According to r2SCAN+U shifted to the HSE06 gap, monoclinic Li2TlCrF6 [C2/c, monoclinic] has an onset of direct absorption at 1 per μm of 5.24 eV, a calculated onset above band gap of 0.03 eV, an onset of direct absorption at 10 per μm of 6.38 eV, a direct absorption at 589 nm of 0.00 per μm and an efficiency of an ideal solar cell 0.5 μm thick by direct absorption of 0.0 %.

According to r2SCAN+rVV10 shifted to the HSE06 gap, monoclinic NaSrI2Br [P21/m, monoclinic] has an onset of direct absorption at 1 per μm of 4.90 eV, a calculated onset above band gap of 0.10 eV, an onset of direct absorption at 10 per μm of 5.60 eV, a direct absorption at 589 nm of 0.00 per μm and an efficiency of an ideal solar cell 0.5 μm thick by direct absorption of 0.0 %.

At the r2SCAN shifted to the HSE06 gap level, monoclinic RbLiHgF4 [P21/m, monoclinic] shows an onset of direct absorption at 1 per μm of 5.20 eV, a calculated onset above band gap of 0.69 eV, an onset of direct absorption at 10 per μm of 5.62 eV, a direct absorption at 589 nm of 0.00 per μm and an efficiency of an ideal solar cell 0.5 μm thick by direct absorption of 0.0 %.

At the r2SCAN shifted to the HSE06 gap level, trigonal La6MnSn2S14 [P3, trigonal] shows an onset of direct absorption at 1 per μm of 2.85 eV, a calculated onset above band gap of 0.15 eV, an onset of direct absorption at 10 per μm of 3.63 eV, a direct absorption at 589 nm of 0.00 per μm and an efficiency of an ideal solar cell 0.5 μm thick by direct absorption of 5.5 %.

At the r2SCAN shifted to the HSE06 gap + SOC level, monoclinic Li3LuI6 [C2, monoclinic] shows an onset of direct absorption at 1 per μm of 4.29 eV, a calculated onset above band gap of 0.31 eV, an onset of direct absorption at 10 per μm of 4.53 eV, a direct absorption at 589 nm of 0.00 per μm and an efficiency of an ideal solar cell 0.5 μm thick by direct absorption of 0.0 %.

According to r2SCAN+rVV10 shifted to the HSE06 gap, tetragonal Mg4MnSe5 [I-4, tetragonal] has an onset of direct absorption at 1 per μm of 3.43 eV, a calculated onset above band gap of 0.08 eV, an onset of direct absorption at 10 per μm of 4.57 eV, a direct absorption at 589 nm of 0.00 per μm and an efficiency of an ideal solar cell 0.5 μm thick by direct absorption of 1.6 %.

At the r2SCAN shifted to the HSE06 gap level, KCoCdH6 [P312] shows an onset of direct absorption at 1 per μm of 4.15 eV, a calculated onset above band gap of 0.72 eV, an onset of direct absorption at 10 per μm of 5.97 eV, a direct absorption at 589 nm of 0.00 per μm and an efficiency of an ideal solar cell 0.5 μm thick by direct absorption of 0.0 %.

According to r2SCAN+U shifted to the HSE06 gap, MnSeO4 [Pmn21] has an onset of direct absorption at 1 per μm of 4.41 eV, a calculated onset above band gap of 0.36 eV, an onset of direct absorption at 10 per μm of 5.55 eV, a direct absorption at 589 nm of 0.00 per μm and an efficiency of an ideal solar cell 0.5 μm thick by direct absorption of 0.0 %.

At the r2SCAN+rVV10 shifted to the HSE06 gap level, monoclinic Bi2WO4(TeO3)2 [C2/c, monoclinic] shows an onset of direct absorption at 1 per μm of 4.03 eV, a calculated onset above band gap of 0.11 eV, an onset of direct absorption at 10 per μm of 4.28 eV, a direct absorption at 589 nm of 0.00 per μm and an efficiency of an ideal solar cell 0.5 μm thick by direct absorption of 0.0 %.

According to r2SCAN shifted to the HSE06 gap, orthorhombic Rb2BiMoO4(PO4) [Ibca, orthorhombic] has an onset of direct absorption at 1 per μm of 4.91 eV, a calculated onset above band gap of 0.17 eV, an onset of direct absorption at 10 per μm of 4.94 eV, a direct absorption at 589 nm of 0.00 per μm and an efficiency of an ideal solar cell 0.5 μm thick by direct absorption of 0.0 %.

At the r2SCAN shifted to the HSE06 gap level, monoclinic Sc2GeO5 [C2/c, monoclinic] shows an onset of direct absorption at 1 per μm of 6.19 eV, a calculated onset above band gap of 0.08 eV, an onset of direct absorption at 10 per μm of 6.48 eV, a direct absorption at 589 nm of 0.00 per μm and an efficiency of an ideal solar cell 0.5 μm thick by direct absorption of 0.0 %.

According to r2SCAN+rVV10 shifted to the HSE06 gap, triclinic C9H9NO4 [P-1, triclinic] has an onset of direct absorption at 1 per μm of 3.57 eV, a calculated onset above band gap of 0.02 eV, an onset of direct absorption at 10 per μm of 3.84 eV, a direct absorption at 589 nm of 0.00 per μm and an efficiency of an ideal solar cell 0.5 μm thick by direct absorption of 1.0 %.